Computed values

We ran optB88-vdW on the Ti_{V} defect in VWSn [I4/mmm] (1 in every 10 substituted) (remark: doubtful: it includes the strain energy of another functional's geometry) and found that its substitution energy is -0.3 eV.
When the neutral Se_{Pb} defect (site 2 of 5) in Mg3Pb5S7Se [Cm] (48-atom supercell, referenced to the pure elements) is calculated with PET-OMAD-S (machine-learned potential), the formation energy is 2.1 eV.
We ran DFT (r2SCAN) on ScNbN2(11-20) surface [P63/mmc] (slab thickness = 4.6 Å) and found that its mean distance to the nearest neighbour is 2.018 Å, its distance between the film's outermost nuclei is 3.074 Å and its shortest distance between two atoms is 1.928 Å.
When Zr2MnRh [P4/mmm] is calculated with DFT (PBEsol), the lattice constant a is 3.192 Å, the lattice constant c is 6.397 Å, the density is 8.670 g/cm³, the mean distance to the nearest neighbour is 2.746 Å and the shortest distance between two atoms is 2.726 Å.
We ran SOGGA on a (100)-oriented surface of NiS2 (nickel disulfide) [Pnnm] (slab thickness = 18.1 Å) (remark: doubtful: it includes the strain energy of another functional's geometry) and found that its surface energy is 0.8 J/m².
When Bi substituting for Ba (8-fold site) in Ba2TiO4 [P21/c] (1 in 8) is calculated with SOGGA (remark: doubtful: it includes the strain energy of another functional's geometry), the substitution energy is 5.6 eV.
We ran rVV10 on Mn substituting for S (site 1 of 3) in ZrS3 [P21/m] (1 in 24) (remark: doubtful: the moment doesn't fit the electron count, so bands are partly filled on this k-mesh) and found that its net spin moment of the cell is 4.333 μB and its largest spin moment on one atom is 3.743 μB.
We ran DFT (PBEsol) on TaV4Pd [Cmmm] and found that its formation energy is -0.1 eV per atom.
When the As_{Ga} defect in wurtzite gallium nitride [P63mc] (1 in every 18 substituted) is calculated with hybrid DFT (HSE06) (remark: doubtful: it includes the strain energy of another functional's geometry), the substitution energy is 4.4 eV.
We ran DFT (PBEsol) on ordered Si4Sn2.5Ge0.5C [Amm2] and found that its density of states within about 0.4 eV of the Fermi level is 0.240 states/eV per atom.
When Ti8C5 [R-3m] is calculated with optB88-vdW, the density of states within about 0.4 eV of the Fermi level is 0.535 states/eV per atom.
When SrLu2O4 (strontium lutetium oxide) [Cmcm] is calculated with hybrid DFT (HSE06), the calculated widest gap near the Fermi level is 4.725 eV and the calculated gap between filled and empty levels is 4.725 eV.
When the In_{Ag} defect in SrLa2Ag2Al7 [C2/m] (1 in every 6 substituted) is calculated with PET-MAD-S 1.6 (machine-learned potential), the substitution energy is 0.3 eV.
When the neutral V_{O} defect (next to 2 Cd and 4 Mg) in MgCdZnO3 [P2/m] (calculated in a cell of 24 atoms) is calculated with B1WC, the calculated widest gap near the Fermi level is 2.207 eV and the calculated gap between filled and empty levels is 2.207 eV.
When ordered KInAs0.75P0.25 [P1] is calculated with BEEF-vdW, the calculated band gap is 0.4 eV.
When IrPt2(10-10) surface [P-3m1] (slab thickness = 21.5 Å) is calculated with PET-OMAD-S (machine-learned potential), the surface energy is 2.1 J/m².
We ran PBEsol+DMFT on the In_{Pt} defect in Ca7CuPt2O12 [C2] (1 in every 4 substituted) and found that its largest lasting moment of a d shell in the paramagnet is 0.804 μB and its largest instantaneous moment of a d shell is 0.921 μB.
We ran DFT (r2SCAN) on a neutral Mg vacancy in BaMgZn2Al2 [P-3m1] (24-atom cell, from the pure elements) (remark: doubtful) and found that its formation energy is 1.0 eV.
When ordered AgIn0.5Ga0.5Te2(100) surface [I-42m] (slab thickness = 15.7 Å) is calculated with HISS, the ionization potential is 5.2 eV.
We ran hybrid DFT (HSE06) on Y5ScAl4(110) surface [P4/mmm] (slab thickness = 5.0 Å) (remark: doubtful) and found that its density of states within about 0.2 eV of the Fermi level is 0.646 states/eV per atom.
When ordered NpAs0.25P0.75 [Im-3m] is calculated with DFT (PBEsol), the net magnetic moment is 1.9 μB per atom.
When In2B2As3Sb(010) surface [Cm] (slab thickness = 7.4 Å) is calculated with optB88-vdW, the ionization potential is 4.7 eV.
When LaAgOSe [P4/nmm] is calculated with DFT (LDA), the volume is 19 Å³ per atom.
When the neutral Pd_{i} defect in La2ZrPd9 [P4/mmm] (24-atom supercell, referenced to the pure elements) is calculated with SG4, the formation energy is 2.4 eV.
We ran WC on a (100)-oriented surface of MgTe (magnesium telluride) [P42/mnm] (slab thickness = 11.6 Å) and found that its electron affinity is 3.5 eV.
When ordered Ga0.5Al0.5As0.5Sb0.5 [Cm] is calculated with MS1 (remark: doubtful: it includes the strain energy of another functional's geometry), the formation energy is 0.0 eV per atom.
When a (10-10) surface slab of SrAl (approx. thickness 12 Å, Ga instead of the outermost Al) is calculated with hybrid DFT (HSE06), the calculated band gap is 0.0 eV.
We ran PBEsol+DMFT on the (001) surface of ZrNiSi [I4/mmm] (12.9 Å film) and found that its largest lasting moment of a d shell in the paramagnet is 0.070 μB, its largest instantaneous moment of a d shell is 1.010 μB and its mass enhancement of the quasiparticles is 1.143.
When the Bi_{Ag} defect in chalcopyrite silver aluminum sulfide (1 in every 8 substituted) is calculated with hybrid DFT (HSE06), the substitution energy is 2.5 eV.
When Pd12Zn3Bi [P4/mmm] is calculated with DFT (r2SCAN), the density of states within about 0.4 eV of the Fermi level is 0.726 states/eV per atom.
We ran hybrid DFT (HSE06) on Mg3Au2Zn2 [Cmmm] and found that its calculated band gap is 0.0 eV.
When the neutral V_{N} defect in LaZnAsN [P63mc] (32-atom supercell, referenced to the pure elements) is calculated with WC (remark: doubtful: it includes the strain energy of another functional's geometry), the formation energy is -0.2 eV.